Q: What does r2SCAN give for Sb-site Si at the 30° Ga-core Shockley partial in gallium antimonide [#216] (Burgers vector 1/6⟨112⟩, line along ⟨110⟩, glide plane (111), core structure: glide set, with its core atoms paired along the line, one defect per 17.3 Å of line)?
A: The nearest-neighbor distance of Si in bulk, q = -1 is 2.42 Å and the Lowdin charge of Si, bulk defect in charge state -1 is -0.01 e.

Task: estimate the r2SCAN result for Si substituting for As at the Ga-core vacancy-type Frank partial dislocation in gallium arsenide [#216] (b = 1/3⟨111⟩, line direction ⟨110⟩, stacking fault on (111), lowest-energy core structure found, one defect per 16.0 Å of dislocation line).
Answer: nearest-neighbor distance of Si in bulk, q = -1 2.37 Å and Lowdin charge of Si, bulk defect in charge state -1 -0.07 e

Task: estimate the r2SCAN result for substitutional Si on the P site at the P core of the undissociated 60° dislocation in indium phosphide [#216] (Burgers vector 1/2⟨110⟩, line along ⟨110⟩, glide plane (111), core structure: glide set, with a 5/7 ring and a single period, one defect per 16.7 Å of line).
Answer: nearest-neighbor distance of Si in bulk, q = -1 2.53 Å and Lowdin charge of Si, bulk defect in charge state -1 -0.29 e

Task: estimate the PBEsol result for Si solute substituting for Pt at the 60° dislocation with Burgers vector 1/2⟨110⟩ in platinum [#225] (b = 1/2⟨110⟩, ξ ∥ ⟨110⟩, (111) glide plane, defect repeated periodically every 8.3 Å along the line).
Answer: bulk value of the shortest Si bond length 2.71 Å and Löwdin atomic charge on Si (bulk) -0.21 e